r²SCAN gives S2 Sc4 Si1 in Cmc21 a volumetric mass density of 3.33 g/cm³, an energy above the convex hull of competing phases of 32 meV atom⁻¹, an atomization energy per atom of 5.30 eV/atom and a D(EF) of 0.66 per eV per atom. r²SCAN predicts that Al1 Ga1 O4 Zn1 in Imma has a volumetric mass density of 5.44 g/cm³, an energy above the convex hull of competing phases of 8 meV atom⁻¹ and an atomization energy per atom of 5.20 eV/atom. r²SCAN+rVV10 predicts that Ge1 Sc2 Te1 in R-3m has a volumetric mass density of 5.21 g/cm³, an energy above the convex hull of competing phases of 20 meV atom⁻¹, an atomization energy per atom of 4.95 eV/atom and a D(EF) of 0.14 per eV per atom. r²SCAN gives Ag4 Ca1 Ga2 in I4/mmm a volumetric mass density of 7.74 g/cm³, an energy above the convex hull of competing phases of 96 meV atom⁻¹, an atomization energy per atom of 2.91 eV/atom and a D(EF) of 0.30 per eV per atom. r²SCAN predicts that Ga2 Hf1 Mg1 N4 in I-42m has a volumetric mass density of 6.54 g/cm³, an energy above the convex hull of competing phases of 175 meV atom⁻¹ and an atomization energy per atom of 5.11 eV/atom. r²SCAN gives N4 Sc1 Ti3 in Cmmm a volumetric mass density of 5.14 g/cm³, an energy above the convex hull of competing phases of 11 meV atom⁻¹, an atomization energy per atom of 6.65 eV/atom and a D(EF) of 0.38 per eV per atom. r²SCAN gives Ca4Ti4O11 in P1 a volumetric mass density of 3.89 g/cm³, an energy above the convex hull of competing phases of 56 meV atom⁻¹, an atomization energy per atom of 6.37 eV/atom and a D(EF) of 0.22 per eV per atom. r²SCAN predicts that hexagonal lithium peroxide in P63/mmc has a volumetric mass density of 2.39 g/cm³, an energy above the convex hull of competing phases of -34 meV atom⁻¹ and an atomization energy per atom of 3.74 eV/atom. In the lab, it shows a density of 2.36 g/cm³ (hexagonal). r²SCAN gives Ir1 Y2 in Pnma a volumetric mass density of 8.37 g/cm³, an energy above the convex hull of competing phases of 27 meV atom⁻¹, an atomization energy per atom of 5.86 eV/atom and a D(EF) of 1.00 per eV per atom. r²SCAN gives Al3 B1 C3 in P63/mmc a volumetric mass density of 2.67 g/cm³, an energy above the convex hull of competing phases of 6 meV atom⁻¹ and an atomization energy per atom of 5.90 eV/atom. Measurements on Al3 B1 C3 (phase not stated) find a density of 2.58 g/cm³ (ceramic). r²SCAN gives LaNiGe3 in Cmmm a volumetric mass density of 7.12 g/cm³, an energy above the convex hull of competing phases of 19 meV atom⁻¹, an atomization energy per atom of 4.67 eV/atom and a D(EF) of 0.29 per eV per atom. r²SCAN predicts that monoclinic strontium aluminate has a volumetric mass density of 3.56 g/cm³, an energy above the convex hull of competing phases of -7 meV atom⁻¹ and an atomization energy per atom of 6.23 eV/atom. r²SCAN gives Sr6YAl(BO3)6 in R-3 a volumetric mass density of 4.25 g/cm³, an energy above the convex hull of competing phases of -20 meV atom⁻¹ and an atomization energy per atom of 6.49 eV/atom. r²SCAN gives LiNbO3-type zinc metastannate a volumetric mass density of 6.86 g/cm³ and an atomization energy per atom of 4.39 eV/atom. r²SCAN predicts that Hg1 Pd1 Ti6 in Pm-3 has a volumetric mass density of 7.39 g/cm³, an energy above the convex hull of competing phases of 10 meV atom⁻¹, an atomization energy per atom of 4.31 eV/atom and a D(EF) of 1.04 per eV per atom. r²SCAN predicts that Ca1 Ge2 Pt4 in P42/mnm has a volumetric mass density of 13.28 g/cm³, an energy above the convex hull of competing phases of 12 meV atom⁻¹, an atomization energy per atom of 5.38 eV/atom and a D(EF) of 0.43 per eV per atom.